Calculated properties

| compound | case | theory | remark | non-dissociative adsorption energy (negative if bound) [eV] |
|---|---|---|---|---|
| methylated amorphous SiO2 (a model of SiOCH), with 2.8 Si-CH3 and 1.4 OH per nm² | butanoic acid adsorbed, 1.45 nm² cell | rev-vdW-DF2//r²SCAN+rVV10 | not checked against measurements; one patch of a glass that a learned potential made; the slab may have a lower form | -0.91 |
| clean W(110) | HfCl4 adsorbed on a full inhibitor layer of 1-hexyne (bound by BuCCH → C6H9* + ½ H2; 5.4 per nm²), 1.48 nm² cell | r²SCAN+rVV10 | not checked against measurements | -0.44 |
| clean Cu(111) | tricarbonyl(trimethylenemethane)ruthenium adsorbed on a full inhibitor layer of acetylacetone (enol) (bound by Hacac → C5H7O2* + ½ H2; 2.7 per nm²), 1.48 nm² cell | optB88-vdW//r²SCAN+rVV10 | not checked against measurements; it binds more strongly between the inhibitors | -0.50 |
| amorphous Si3N4 with 4.3×10¹⁴ cm⁻² NH2 and 4.3×10¹⁴ cm⁻² NH | tetrakis(dimethylamido)titanium adsorbed on a full inhibitor layer of acetic acid (bound by AcOH + NH2* → C2H3O2* + NH3; 4.3 per nm²), 1.16 nm² cell | ωB97M-V//r²SCAN+rVV10 | not checked against measurements; one patch of a glass that a learned potential made; the slab has a lower form | -0.99 |
| amorphous HfO2 surface with an OH density of 6.7 nm⁻² | tetrakis(dimethylamido)hafnium adsorbed on a full inhibitor layer of pivalic acid (bound by tBuCOOH + OH* → C5H9O2* + H2O; 3.3 per nm²), less one molecule per cell,, 1.19 nm² cell | r²SCAN+rVV10 | not checked against measurements; one patch of a glass that a learned potential made | -1.05 |
| bare WC(0001), ending in W | aniline adsorbed, 0.88 nm² cell | r²SCAN+rVV10 | not checked against measurements | -3.31 |
| bare Ru(0001) | AlCl3 adsorbed on a full inhibitor layer of (dimethylamino)trimethylsilane (bound by SiMe3(NMe2) → SiC5H14N* + ½ H2; 1.9 per nm²), 1.57 nm² cell | optB88-vdW//r²SCAN+rVV10 | not checked against measurements; the inhibitors move aside, over an unknown barrier | -1.48 |
| amorphous Al2O3 surface with an OH density of 7.2 nm⁻² | MoO2Cl2 adsorbed on a full inhibitor layer of bis(dimethylamino)dimethylsilane (bound by SiMe2(NMe2)2 + H* → SiC4H12N* + C2H7N; 1.8 per nm²), 1.11 nm² cell | rev-vdW-DF2//r²SCAN+rVV10 | not checked against measurements; includes a rearrangement of the surface; one patch of a glass that a learned potential made; the slab has a lower form | -1.20 |
| bare C54-TiSi2(001) | tetrakis(dimethylamido)hafnium adsorbed on a full inhibitor layer of 3-hexyne (bound by hexyne → C6H9* + H*; 2.6 per nm²), less one molecule per cell,, 1.57 nm² cell | optB88-vdW//r²SCAN+rVV10 | not checked against measurements; the slab has a lower form | -1.89 |
| amorphous TiO2 surface with an OH density of 4.1 nm⁻² | tricarbonyl(trimethylenemethane)ruthenium adsorbed on a full inhibitor layer of butanethiol (bound by BuSH + OH* → C4H9S* + H2O; 2.7 per nm²), 1.46 nm² cell | optB88-vdW//r²SCAN+rVV10 | not checked against measurements; one patch of a glass that a learned potential made | -0.95 |
| amorphous Ta2O5 surface with an OH density of 4.7 nm⁻² | tetrakis(dimethylamido)hafnium adsorbed on a full inhibitor layer of butanethiol (bound by BuSH + OH* → C4H9S* + H2O; 3.1 per nm²), less one molecule per cell,, 1.27 nm² cell | rev-vdW-DF2//r²SCAN+rVV10 | not checked against measurements; one patch of a glass that a learned potential made; the slab has a lower form | -1.31 |
| Si(100)-2×1:H, with a single H on every dimer atom | bis(2,4-dimethylpentadienyl)ruthenium adsorbed, 1.18 nm² cell | HSE06-D3(BJ)//r²SCAN+rVV10 | not checked against measurements; crowded by its periodic images | -0.72 |
| pristine TiN(100) | MoO2Cl2 adsorbed on a full inhibitor layer of benzotriazole (bound by benzotriazole → C6H4N3* + ½ H2; 5.0 per nm²), less one molecule per cell,, 1.78 nm² cell | r²SCAN+rVV10 | not checked against measurements; it binds more strongly between the inhibitors; its electronic state is in doubt | -0.44 |
| clean Mo(110) | MoO2Cl2 adsorbed on a full inhibitor layer of C6H6 (bound by C6H6 → C6H5* + ½ H2; 2.6 per nm²), less one molecule per cell,, 1.54 nm² cell | r²SCAN+rVV10 | not checked against measurements | -5.61 |
| bare Co(0001) | H2 adsorbed on a full inhibitor layer of bis(dimethylamino)dimethylsilane (bound by SiMe2(NMe2)2 → SiC6H17N2* + ½ H2; 0.7 per nm²), 1.47 nm² cell | RPBE//r²SCAN+rVV10 | r2SCAN+rVV10 missed its lab check on layers' densities and losses; includes a rearrangement of the surface | -0.28 |
| amorphous Si2N2O with 1.7 NH2, 3.4 OH and 3.4 NH per nm² | MoCl5 adsorbed on a full inhibitor layer of (dimethylamino)trimethylsilane (bound by SiMe3(NMe2) + H* → SiC3H9* + C2H7N; 2.5 per nm²), less one molecule per cell,, 1.18 nm² cell | r²SCAN+rVV10 | not checked against measurements; one patch of a glass that a learned potential made; the slab has a lower form | -0.73 |